compound; space group; method; remark; result
orthorhombic CaTaO2N; I212121, no. 24; hybrid DFT (HSE06); -; net magnetization 0.0 μ_B/atom
hexagonal Th4U3Tc3; P63mc, no. 186; DFT (r2SCAN); the magnetic order is undecided; "largest local moment 1.52 Bohr magnetons; μ_0M_s 0.00 T; magnitude of the spin polarisation P at the Fermi energy 0.0 %; energy change from FM to the most stable non-FM ordering -1 meV per magnetic atom"